Calculated properties

At the r2SCAN+rVV10 with HSE06 band edges level, PtSi(011) on a PtF4(110) substrate (remark: this method failed a lab check: a barrier's change between two metals on one substrate) shows an electron barrier of 0.73 eV and a hole barrier of 2.57 eV.
When Pd on C (graphite) is measured, the work of adhesion is 2.5 J/m² (1833 K, liquid metal, contact angle). At the r2SCAN+rVV10 level, the Pd(001)–C(110) (diamond structure) interface (remark: this method failed its lab check) shows a work of separation of 4.24 J/m², a work of adhesion (at most twice the metal's surface energy) of 4.20 J/m² and a contact angle of 0 degrees.